First-principles data

DFT (r2SCAN) gives a neutral Te vacancy in Li2GeTeO6 (R3) (40-atom cell) a net spin moment of the cell of 6 μB and a largest spin moment on one atom of 0.690 μB. MACE-MPA-0+D3(BJ) (machine-learned potential) predicts that CGeO$_2$Si (C222$_1$) has a shear modulus (Hill average) of 31.46 GPa, a Young's modulus (Hill average) of 81.19 GPa, a highest zone-centre vibration of the computed cell of 741.0 cm⁻¹, an energy of mixing from Ge2CO2 and Si2CO2 in the I-4m2 structure of -25.69 meV/atom and a Poisson's ratio (Hill average) of 0.290. DFT (LDA) gives a sheet of WMoSTe3 (C2/m) (1 layer) (remark: doubtful) an electron affinity of 3.64 eV. DFT (LDA) gives the neutral Mg vacancy (site 2 of 2) in ordered Mg$_{0.5}$Zn$_{0.5}$O (C2/m) (supercell size: 32 atoms) a net spin moment of the cell of 1.999 μB and a largest spin moment on one atom of 0.344 μB. DFT (PBE) gives the (010) MnPd$_4$Zn surface (P2$_1$/m) (6.2 Å thick film) (remark: not the ground state) a net magnetic moment of 0.81 μB per atom. DFT (PBE) gives Cs$_2$INO$_8$ (I$\bar{4}$m2) (remark: doubtful) a formation energy of -0.36 eV per atom. SevenNet-l3i5 (machine-learned potential) predicts that the neutral F vacancy in sodium tetrafluoroaurate (I4/mcm) (24-atom host supercell, chemical potentials taken from the elemental phases) has a formation energy of 2.54 eV. DFT (PBE) predicts that the (010) surface of CoNiGe2 (Pmc21) (11.9 Å film) has a surface energy of 1.79 J/m². DFT (PBEsol) gives the (10$\bar{1}$1) CoRh surface (R$\bar{3}$m) (6.7 Å thick film) a work function of 4.90 eV. PBE+D3(BJ) predicts that a neutral Te antisite on the S site in ordered MoS$_{0.5}$SeTe$_{0.5}$ (P3m1) (biaxially strained by +1.6% in the (0001) plane, cell of 24 atoms) has a computed widest gap near the Fermi level of 0.363 eV and a computed gap between filled and empty levels of 0.363 eV. DFT (PBEsol) gives a film, in (001) orientation, of Co$_3$Pd$_2$ (roughly 8 Å in thickness, a {210} face of the cubic parent, outermost palladium substituted with silver) a net magnetic moment of 1.14 μB per atom. DFT (r2SCAN) gives a Mn-on-Fe substitution in Al$_9$BaFe$_2$ (P6/mmm) (site fraction 1/4) a lattice constant a of 7.998 Å, a lattice constant c of 3.946 Å, a mean distance from the doped site to its 9 nearest neighbours of 2.507 Å and a change in volume per atom of 1.681 %.